Calculated properties

crystal, symmetry, theory, formation energy from the elements [eV/atom]
tetragonal Li3PSe4, I-42m, HSE, -0.9